According to DFT-PBEsol, the (10-10) facet of GaNbC2 (gallium niobium carbide) in P63mc (8.9 Å thin film) has an electron affinity of 2.96 eV.

At the HSE06@PBE level, a freestanding sheet of LiOH in P4/nmm (thickness of 3 layers) shows an electron affinity of 0.83 eV.

At the DFT (LDA) level, the (11-20) surface of Zr2N2S in P63/mmc (3.6 Å film) shows an electron affinity of 4.64 eV.

According to DFT-PBE, the (001) facet of scheelite-type SrMoO4 in I41/a (12.2 Å thin film) has an electron affinity of 3.54 eV.